Simulation summary

Calculations on AgRu2Ge (P-1) with r²SCAN yield a crystal density of 10.75 g/cm^3, an energy relative to competing phases of 97 meV/atom, an E_coh of 4.87 eV atom⁻¹ and a density of states at the Fermi energy of 0.42 per eV per atom. With r2SCAN+rVV10, we obtain for IrAlMgNaO6 (R3) (remark: the magnetic order is undecided) a maximum on-site magnetic moment of 1.08 μ_B and a net magnetization of 0.00 T. Calculations on FeCoHoCl7 (P-1) with r2SCAN+U+rVV10 yield a crystal density of 3.48 g/cm^3 and an energy relative to competing phases of 13 meV/atom. With r²SCAN, we obtain for Mo2SrO4 (P-1) a net magnetic moment μ of 0.0 Bohr magnetons per atom.